Simulation summary

[HSEsol] Mg2Sc3Ni2 intermetallic, (110)-oriented slab, approximately 11 Å thick, indexed in the ordered unit cell, with Li on the outermost Mg sites: net spin moment = 0.09 μB per atom
[HISS] lead manganese bromide (PbMn2Br6) in C2/m, monoclinic, nanosheet, 1-layer-thick film: net spin moment = 1.11 μB per atom
[HSE06+SOC] ZnPrSbO in P4/nmm, tetragonal: net spin moment = 0.48 μB per atom
[PBEsol] Nb3MoIr6Co6 intermetallic in Imm2, orthorhombic: net spin moment = 0.05 μB per atom
[r²SCAN] Fe2Ba2OSe2F2 in I4/mmm, tetragonal: net spin moment = 0.89 μB per atom
[r²SCAN] U2PN2 in P-3m1, trigonal: net spin moment = 0.60 μB per atom
[PBEsol] ScZrRuFe intermetallic in F-43m, cubic, (110) surface plane, slab thickness = 4.5 Å: net spin moment = 0.45 μB per atom
[rVV10] YFeF6 in C2/m, sheet, 1 layer: net spin moment = 0.62 μB per atom
[r2SCAN+rVV10] Ru4Co3Ir5 in C2: net spin moment = 0.37 μB per atom
[PBEsol] lanthanum chromium fluoride (LaCrF6) in Fm-3m, cubic, (001) surface plane, slab thickness = 4.2 Å: net spin moment = 0.38 μB per atom
[r²SCAN] Co2RuGeSi2 in P4mm, tetragonal, (110) surface plane, slab thickness = 4.1 Å: net spin moment = 0.31 μB per atom
[r²SCAN] Ru2CoCuAl4 intermetallic, (110)-oriented slab, ~8 Å thick: net spin moment = 0.09 μB per atom
[LDA] CoNi5 intermetallic in P4/mmm, tetragonal: net spin moment = 0.77 μB per atom
[AM05] MgV5Ru6, (001) film, about 13 Å thick ({110} on the underlying cubic axes), with Ni for the outermost Ru: net spin moment = 0.21 μB per atom
[BEEF-vdW] platinum iron oxide (PtFeO2), (11-20)-oriented slab, approximately 8 Å thick, indexed in the ordered unit cell, with Ni on the outermost Fe sites: net spin moment = 0.24 μB per atom
[HSE06] sodium lithium copper fluoride (NaLiCuF6) in P312, trigonal: net spin moment = 0.11 μB per atom
[HSE06] magnesium manganese silicide (MgMnSi) in P4/nmm, tetragonal, (100) surface plane, slab thickness = 3.8 Å (remark: doubtful: the result may owe much to the strain of another method's geometry): net spin moment = 1.25 μB per atom
[BLYP] cobalt silicide (Co3Si) in Cmcm, orthorhombic: net spin moment = 0.71 μB per atom
[r2SCAN-L] hcp Ni in P63/mmc: net spin moment = 0.60 μB per atom; vs measured: Ni (fcc, Fm-3m): saturation moment per atom = 0.604 μB (0 K)
[PBEsol] MgAgAs-type SnAuEr: net spin moment = 0.89 μB per atom
[r²SCAN] Co2NiCu2 in I4mm, (110) surface, 3.5 Å film: net spin moment = 0.93 μB per atom
[PBEsol+SOC] Co2PtNi8 intermetallic in C2/m, monoclinic, (001) surface plane, slab thickness = 5.4 Å: net spin moment = 0.88 μB per atom
[AM05] barium silver vanadium selenide (BaAg2VSe4) in I222, orthorhombic: net spin moment = 0.13 μB per atom
[r²SCAN] ScHfCoZn intermetallic in P4mm, tetragonal, (110) surface plane, slab thickness = 9.0 Å: net spin moment = 0.01 μB per atom
[rev-vdW-DF2] TaTiVSnS8 in P2/m: net spin moment = 0.13 μB per atom
[HSE06] calcium iridate in R-3, rhombohedral, (0001) surface plane, slab thickness = 9.7 Å: net spin moment = 0.20 μB per atom
[r²SCAN] manganese iron germanide (MnFeGe) in Pmmn, orthorhombic, (010) surface plane, slab thickness = 7.5 Å: net spin moment = 2.12 μB per atom
[HSE03] CoPt5 intermetallic in Cmmm, orthorhombic, (100) surface plane, slab thickness = 7.7 Å (remark: doubtful: the cells may be in different spin or electronic states, so their differences needn't come from the stated change): net spin moment = 0.55 μB per atom
[r2SCAN+rVV10] niobium manganese sulfide (NbMn2S6) in C2/m, monoclinic, nanosheet, 2 layers thick: net spin moment = 0.58 μB per atom
[SOGGA11] Fe4NiInGa intermetallic in Cm, monoclinic: net spin moment = 1.20 μB per atom
[r²SCAN] CoNi2Zn intermetallic in I4/mmm, tetragonal, (100) surface plane, slab thickness = 7.1 Å: net spin moment = 0.67 μB per atom
[r2SCAN+rVV10] calcium manganese chloride (CaMnCl4) in P2/m, monoclinic, nanosheet, 2 layers thick: net spin moment = 0.83 μB per atom